| compound | system | method | remark | result |
|---|---|---|---|---|
| amorphous multicomponent oxide with In, Ga and Zn cations in a mole ratio of 2:1:3 | O atom (bonded to 1 Ga and 3 Zn; to 1 In, 1 Ga and 2 Zn without the defect; 3.63 Å from the defect) at interstitial H (charge -1; as H on metal; nearest metals In at 1.8 Å, In at 2.5 Å, In at 2.9 Å, In at 3.2 Å and Zn at 3.3 Å) | r2SCAN | such values missed their lab check; a learned potential made the glass; usually not the lowest form at this charge; the sign means little, as η is near 1 | ¹⁷O NMR quadrupolar coupling parameter C_Q 1.72 MHz; asymmetry parameter of the nuclear quadrupole interaction 0.97 |
| low-density non-crystalline InGaZnO4 (mass density 5.24 g/cm³) | O atom (bonded to 1 In, 1 Ga and 1 Zn; 2.59 Å from the defect) at an O vacancy holding one H (charge +1; as H on metal; the missing O was bonded to 1 Ga and 2 Zn; nearest metals Ga at 1.9 Å, Zn at 2.1 Å, Zn at 2.2 Å, Zn at 3.0 Å and Ga at 3.0 Å) | r2SCAN | such values missed their lab check; a learned potential made the glass; includes a lasting rearrangement of the glass | ¹⁷O NMR quadrupolar coupling parameter C_Q 4.74 MHz; asymmetry parameter of the nuclear quadrupole interaction 0.52 |
| amorphous multicomponent oxide with In, Ga and Zn cations in a mole ratio of 4:1:1 | O atom (bonded to 2 In and 1 Ga at 1.84 to 2.18 Å), defect-free quenched configuration #3 | r2SCAN with semicore states | such values missed their lab check; a learned potential made the glass | ¹⁷O NMR quadrupolar coupling parameter C_Q 6.27 MHz |
| amorphous multicomponent oxide with In, Ga and Zn cations in a mole ratio of 2:3:1 | O atom (bonded to 3 Ga; 3.58 Å from the defect) at interstitial H (charge -1; as a hydroxyl; nearest metals Zn at 2.5 Å, Ga at 2.5 Å, Ga at 2.6 Å, Ga at 2.8 Å and Ga at 3.2 Å) | HSE06 on r2SCAN geometries | such values missed their lab check; a learned potential made the glass; metals trap two of the electrons, and in HSE06 such forms are almost never as stable as charge +1 | ¹⁷O NMR quadrupolar coupling parameter C_Q 5.61 MHz |
| amorphous multicomponent oxide with In, Ga and Zn cations in a mole ratio of 4:2:3 | O atom (bonded to 2 Ga and 1 Zn; 2.48 Å from the defect) at an O vacancy (charge +2; the missing O was bonded to 2 In and 1 Ga; nearest metals In at 2.3 Å, In at 2.3 Å, Ga at 2.4 Å, Zn at 2.6 Å and Zn at 3.4 Å) | LAK on r2SCAN geometries | such values missed their lab check; a learned potential made the glass | ¹⁷O NMR quadrupolar coupling parameter C_Q 3.78 MHz |
| amorphous indium-gallium oxide (1:5 In:Ga) | O atom (bonded to 1 In and 2 Ga; 3.22 Å from the defect) at an O vacancy (charge 0; the missing O was bonded to 1 In and 2 Ga; nearest metals In at 1.5 Å, Ga at 1.8 Å, Ga at 2.5 Å, Ga at 3.4 Å and Ga at 3.7 Å) | LAK on r2SCAN geometries | such values missed their lab check; a learned potential made the glass | ¹⁷O NMR quadrupolar coupling parameter C_Q 4.34 MHz |
| amorphous multicomponent oxide with In, Ga and Zn cations in a mole ratio of 3:2:1 | O atom (bonded to 2 In and 1 Zn at 1.95 to 2.16 Å), defect-free quenched configuration #2 | r2SCAN with semicore states | such values missed their lab check; a learned potential made the glass | ¹⁷O NMR quadrupolar coupling parameter C_Q 3.12 MHz |
| Ga2O3 in the amorphous phase | O atom (bonded to 3 Ga; 3.83 Å from the defect) at an O vacancy holding one H (charge +1; as H on metal; the missing O was bonded to 3 Ga; nearest metals Ga at 1.7 Å, Ga at 2.0 Å, Ga at 2.0 Å, Ga at 2.9 Å and Ga at 3.1 Å) | r2SCAN | such values missed their lab check; a learned potential made the glass | ¹⁷O NMR quadrupolar coupling parameter C_Q 4.71 MHz; asymmetry parameter of the nuclear quadrupole interaction 0.43 |